DFT results

compound, symmetry, system, functional, remark, result
ordered Sb2Te2.5Se0.5 (0 1 0), Cm, 4.2 Å thick film, PBEsol, -, mean distance to the nearest neighbour 2.717 Å; distance between the film's outermost nuclei 4.247 Å; shortest distance between two atoms 2.571 Å
ordered Sn0.5Ge0.5S, Pmc2_1, "sheet, 1L", LDA, doubtful, electron affinity 3.88 eV